When H2O adsorbed on a full inhibitor layer of ethanethiol (bound by EtSH → C2H5S* + ½ H2; 6.1 per nm²) on clean W(110) (1.48 nm² cell) is calculated with r2SCAN+rVV10, the closest H···C contact, H of the molecule to C of the surface is 2.45 Å and the net Bader charge of the adsorbed molecule is -0.01 e.